DFT results

the aqueous cleavage of the Si-N bond of Si(NH2)F2-NHSiH3 (a cluster model of silicon nitride) by HF with H3O⁺, 3 further explicit waters, etchant at 1 mol/L, its parts already together, associative path by ωB97M-V/C-PCM//B3LYP-D4 (remark: this method missed its lab check) → Gibbs energy of the third intermediate relative to the separated reactants (adduct, 25 °C) -54.2 kJ/mol, Gibbs energy of the fourth transition state relative to the separated reactants (Si-F forms and 2 H transfers, 25 °C) -35.2 kJ/mol, Gibbs energy of the fourth intermediate relative to the separated reactants (adduct, 25 °C) -99.9 kJ/mol, Gibbs energy of the fifth transition state relative to the separated reactants (Si-N breaks, 25 °C) -49.0 kJ/mol, Gibbs energy of the product complex relative to the separated reactants (25 °C) -117.7 kJ/mol
Sn–O bond cleavage in Sn(CH$_{3}$)(OH)$_{2}$-OSn(OH)$_{2}$CH$_{3}$ (tin-oxo photoresist cluster model) by HF in aqueous solution, 3 additional explicit H₂O, etchant at 1 mol L⁻¹, path starting with binding of the new group at the metal center by ωB97M-V/SMD//B3LYP-D4 (remark: this method missed its lab check; includes the metal's uptake of water; the metal may hold too few waters; forms with a further bridge, which can be much lower, were left out) → Gibbs energy of the third intermediate relative to the separated reactants (with the bond whole and a new group other than water on the metal, 25 °C) -22.1 kJ/mol, Gibbs energy of the product complex relative to the separated reactants (25 °C) -23.1 kJ/mol
the aqueous cleavage of the Si-O bond of Si(NH2)2(OH)-OSiH3 (a cluster model of silicon oxynitride) by H3PO4, 3 further explicit waters, etchant at 1 mol/L, associative path by ωB97M-V/SMD//B3LYP-D4 (remark: this method missed its lab check) → Gibbs energy of the third intermediate relative to the separated reactants (adduct, 25 °C) -46.3 kJ/mol, Gibbs energy of the fourth intermediate relative to the separated reactants (adduct, 25 °C) -3.1 kJ/mol, Gibbs energy of the fifth transition state relative to the separated reactants (Si-O breaks, 25 °C) 16.0 kJ/mol, Gibbs energy of the product complex relative to the separated reactants (25 °C) 4.9 kJ/mol
Si–N scission by HF(aq) at SiF$_{2}$-NH in cyclo-SiF$_{2}$NH(SiH$_{2}$NH)$_{2}$ (Si3N4 cluster model), microsolvated by 3 extra waters, 1 mol/L etchant, associative route by ωB97M-V/C-PCM//B3LYP-D4 (remark: this method missed its lab check) → Gibbs energy of the third intermediate relative to the separated reactants (adduct, 25 °C) -5.7 kJ/mol, Gibbs energy of the fourth transition state relative to the separated reactants (Si-N breaks, 25 °C) 4.3 kJ/mol, Gibbs energy of the product complex relative to the separated reactants (25 °C) -63.5 kJ/mol
aqueous GeCl$_{3}$-OGeH$_{3}$ + OH⁻ reaction (Ge–O cleavage, GeO$_{2}$ cluster model), microsolvated by 3 extra waters, 1 mol/L etchant, associative route by r²SCAN-D4/SMD//B3LYP-D4 (remark: this method missed its lab check) → Gibbs energy of the third intermediate relative to the separated reactants (adduct, 25 °C) -52.2 kJ/mol, Gibbs energy of the fourth transition state relative to the separated reactants (Ge-O breaks, 25 °C) -38.4 kJ/mol, Gibbs energy of the product complex relative to the separated reactants (25 °C) -60.7 kJ/mol
the aqueous cleavage of the Si-N bond of Si(NH2)2F-NHSiH3 (a cluster model of silicon nitride) by HF2⁻ with NH4⁺, 3 further explicit waters, etchant at 1 mol/L, its parts already together, associative path by ωB97M-V/C-PCM//B3LYP-D4 (remark: this method missed its lab check) → Gibbs energy of the third intermediate relative to the separated reactants (adduct, 25 °C) -68.0 kJ/mol, Gibbs energy of the fourth transition state relative to the separated reactants (H transfer, 25 °C) -9.9 kJ/mol, Gibbs energy of the fourth intermediate relative to the separated reactants (adduct, 25 °C) -14.5 kJ/mol, Gibbs energy of the fifth transition state relative to the separated reactants (H transfer, 25 °C) -12.3 kJ/mol, Gibbs energy of the fifth intermediate relative to the separated reactants (adduct, 25 °C) -31.1 kJ/mol, Gibbs energy of the sixth transition state relative to the separated reactants (Si-N breaks, 25 °C) -9.3 kJ/mol
reaction of Si(NH$_{2}$)$_{3}$–NHCH$_{3}$ (model compound for SiCN) with HF and the H$_{3}$O⁺ ion that cleaves the Si–N linkage in water, 3 additional explicit water molecules, 1 M preassociated etchant, associative pathway by ωB97M-V/SMD//B3LYP-D4 (remark: this method missed its lab check) → Gibbs energy of the third intermediate relative to the separated reactants (adduct, 25 °C) -126.2 kJ/mol, Gibbs energy of the fourth transition state relative to the separated reactants (Si-F forms, 25 °C) -90.1 kJ/mol, Gibbs energy of the fourth intermediate relative to the separated reactants (adduct, 25 °C) -166.1 kJ/mol, Gibbs energy of the fifth transition state relative to the separated reactants (Si-N breaks, 25 °C) -125.8 kJ/mol, Gibbs energy of the product complex relative to the separated reactants (25 °C) -216.3 kJ/mol
OH⁻-induced splitting of the Si–N bond of the water-solvated silicon nitride cluster Si(NH$_{2}$)F$_{2}$-N(SiH$_{3}$)$_{2}$, microsolvated by 3 extra waters, 1 mol/L etchant, associative route by PBE0-D3(BJ)/SMD//B3LYP-D4 (remark: this method missed its lab check) → Gibbs energy of the third intermediate relative to the separated reactants (adduct, 25 °C) -46.3 kJ/mol, Gibbs energy of the fourth intermediate relative to the separated reactants (adduct, 25 °C) 9.1 kJ/mol, Gibbs energy of the fifth transition state relative to the separated reactants (Si-N breaks, 25 °C) 12.8 kJ/mol, Gibbs energy of the product complex relative to the separated reactants (25 °C) -63.7 kJ/mol
aqueous cleavage of the Si-O bond of Si(OH)2F-OSi(OH)3 (a cluster model of SiO2) by water (helped by NH4⁺), microsolvated by 3 extra waters, 1 mol/L etchant, associative route by PBE0-D3(BJ)/SMD//B3LYP-D4 (remark: this method missed its lab check) → Gibbs energy of the third intermediate relative to the separated reactants (adduct, 25 °C) 55.3 kJ/mol, Gibbs energy of the product complex relative to the separated reactants (25 °C) 21.8 kJ/mol
Si-N bond scission by aqueous H$_{3}$PO$_{4}$ in Si(OH)$_{3}$-NHSiF$_{3}$ (a model cluster for Si3N4), microsolvated by 3 extra waters, 1 mol/L etchant, associative route by LC-ωPBE-D3(BJ)/SMD//B3LYP-D4 (remark: this method missed its lab check) → Gibbs energy of the third intermediate relative to the separated reactants (adduct, 25 °C) 60.5 kJ/mol, Gibbs energy of the fourth transition state relative to the separated reactants (Si-N breaks and 2 H transfers, 25 °C) 62.7 kJ/mol, Gibbs energy of the product complex relative to the separated reactants (25 °C) -8.8 kJ/mol
acid hydrolysis of the Si–N bond in the SiCN cluster model Si(NH$_{2}$)$_{3}$-NHSi(CH$_{3}$)$_{3}$ by aqueous H$_{3}$O⁺, microsolvated by 3 extra waters, 1 mol/L etchant, associative route by LC-ωPBE-D3(BJ)/SMD//B3LYP-D4 (remark: this method missed its lab check) → Gibbs energy of the third intermediate relative to the separated reactants (adduct, 25 °C) -90.8 kJ/mol, Gibbs energy of the fourth intermediate relative to the separated reactants (adduct, 25 °C) -41.6 kJ/mol, Gibbs energy of the fifth transition state relative to the separated reactants (H transfer, 25 °C) -38.9 kJ/mol, Gibbs energy of the fifth intermediate relative to the separated reactants (adduct, 25 °C) -68.6 kJ/mol, Gibbs energy of the product complex relative to the separated reactants (25 °C) -120.6 kJ/mol
aqueous cleavage of the Hf-O bond of Hf(OH)3-OAl(OH)2(H2O) (a cluster model of doped or mixed HfO2) by H2O2 (keeping its O-O bond), 3 additional explicit H₂O, etchant at 1 mol L⁻¹, path starting with binding of the new group at the metal center by ωB97M-V/C-PCM//B3LYP-D4 (remark: this method missed its lab check; includes the metal's uptake of water; the metal may hold too few waters; forms with a further bridge, which can be much lower, were left out) → Gibbs energy of the third intermediate relative to the separated reactants (with the bond whole and a new group other than water on the metal, 25 °C) -108.5 kJ/mol, Gibbs energy of the fourth transition state relative to the separated reactants (Hf-O breaks, 25 °C) -49.5 kJ/mol, Gibbs energy of the product complex relative to the separated reactants (25 °C) -79.7 kJ/mol
aqueous Si–N cleavage of the Si(NHSiH$_{3}$)$_{2}$(OH)-NHSiH$_{3}$ cluster model of SiN_x with water as the reactant and H$_{3}$PO$_{4}$ as the promoter, microsolvated by 3 extra waters, 1 mol/L etchant, associative route by ωB97M-V/C-PCM//B3LYP-D4 (remark: this method missed its lab check) → Gibbs energy of the third intermediate relative to the separated reactants (adduct, 25 °C) 38.2 kJ/mol, Gibbs energy of the fourth transition state relative to the separated reactants (2 H transfers, 25 °C) 41.5 kJ/mol, Gibbs energy of the fourth intermediate relative to the separated reactants (adduct, 25 °C) 21.5 kJ/mol, Gibbs energy of the fifth intermediate relative to the separated reactants (adduct, 25 °C) 15.7 kJ/mol, Gibbs energy of the sixth transition state relative to the separated reactants (Si-N breaks, 25 °C) 30.6 kJ/mol, Gibbs energy of the product complex relative to the separated reactants (25 °C) -14.0 kJ/mol
aqueous-phase water attack that breaks the Si-O bond of the Si oxynitride model cluster Si(NH$_{2}$)$_{2}$(OH)-OSiH$_{3}$, in neat water with 3 additional explicit waters, associative route by r²SCAN-D4/SMD//B3LYP-D4 (remark: this method missed its lab check) → Gibbs energy of the third intermediate relative to the separated reactants (adduct, 25 °C) -32.4 kJ/mol, Gibbs energy of the fourth transition state relative to the separated reactants (Si-O breaks, 25 °C) 18.7 kJ/mol, Gibbs energy of the product complex relative to the separated reactants (25 °C) -36.8 kJ/mol
reaction in water in which H$_{2}$O$_{2}$, acting with HF, oxidizes the Ge–Si bond of Ge(SiH$_{3}$)(OH)$_{2}$-SiH$_{3}$ (a molecular model of SiGe), 3 additional explicit water molecules, 1 M preassociated etchant, stepwise oxidation by r²SCAN-D4/SMD//B3LYP-D4 (remark: this method missed its lab check) → Gibbs energy of the third intermediate relative to the separated reactants (with the bond broken and nothing in its place, 25 °C) 12.5 kJ/mol, Gibbs energy of the fourth intermediate relative to the separated reactants (with the bond broken and nothing in its place, 25 °C) 14.9 kJ/mol, Gibbs energy of the fifth transition state relative to the separated reactants (Ge-O forms and O-O breaks, 25 °C) 26.9 kJ/mol, Gibbs energy of the product complex relative to the separated reactants (25 °C) -445.0 kJ/mol
the aqueous cleavage of the Si-O bond of SiF3-OGe(OH)3 (a cluster model of SiGe's oxide) by water (helped by H3PO4), 3 further explicit waters, etchant at 1 mol/L, associative path by ωB97M-V/C-PCM//B3LYP-D4 (remark: this method missed its lab check) → Gibbs energy of the third intermediate relative to the separated reactants (adduct, 25 °C) 37.3 kJ/mol, Gibbs energy of the fourth transition state relative to the separated reactants (H transfer, 25 °C) 45.0 kJ/mol, Gibbs energy of the fourth intermediate relative to the separated reactants (adduct, 25 °C) 37.3 kJ/mol, Gibbs energy of the fifth intermediate relative to the separated reactants (adduct, 25 °C) 49.6 kJ/mol, Gibbs energy of the product complex relative to the separated reactants (25 °C) 46.2 kJ/mol